Compound, Functional, Remark, E(step foot) − E(terrace) [eV]
a single Mn adatom at a close-packed step of V(110), PBEsol, functionals disagree on its spin, -0.797
lone aluminum adatom at a B step on Al(111) whose edge has silver in every second site, r2SCAN+rVV10, "the adatom is metastable, as it's lower once it enters or rearranges the surface; the added element's arrangement is assumed", -0.658
a single Zn adatom at an A step (with a square microfacet) of Re(0001), PBEsol, -, -0.739
Bi monomer at a close-packed step on Ir(100), PBEsol, -, 0.050